Simulation summary

C-doped monoclinic Hf$_{0.5}$Zr$_{0.5}$O$_{2}$ (P21/c) with C on 3.12% of anion sites and charge-compensating vacancies on 3.12% of O sites, zero pressure, one Hf$_{16}$Zr$_{16}$C$_{2}$O$_{60}$ SQS | r2SCAN+rVV10 | mean Hf charge state from Bader partitioning, positive for electron loss: 2.70 e | mean Zr charge state from Bader partitioning, positive for electron loss: 2.62 e | mean O charge state from Bader partitioning, positive for electron loss: -1.35 e | mean C charge state from Bader partitioning, positive for electron loss: -1.94 e